Computed values

According to PW91, Ge6SSe5 (space group C2/m) has a mean atomic volume of 23 A^3/atom.
At the SevenNet-l3i5 (machine-learned potential) level, FeO3Sb (space group R3m) (+1.5% uniaxial strain along [0001]) shows a mean atomic volume of 14 A^3/atom.